SnOS (P-3)
functional: r2SCAN+rVV10
D_calc: 5.01 g/cm3
decomposition energy (negative if stable): 124 meV per atom
cohesive energy E_c: 4.24 eV/atom
expt.: SnOS (phase not stated): density = 5.31 g/cm³ (experimental, not X-ray)

Rb3AgO (rubidium silver oxide) (P63/mmc)
functional: HSE06
calculated min. direct gap: 1.91 eV

Co3Rh2Pd intermetallic (R32)
functional: r2SCAN
ΔH_f: 0.05 eV/atom

La9Ni5O19 (Fmm2)
functional: r2SCAN+U
shear elastic modulus: 60 GPa
Young's modulus E: 157 GPa